Computed values

ωB97X-D3(BJ) gives gaseous PdCp2 (name: bis(cyclopentadienyl)palladium) (remark: a ground state's spin is unsure) a central atom–ligand distance d(Pd–C) of 2.367 Å and a Cg–Pd–Cg angle (Cg = Cp ring centroid) of 180 deg.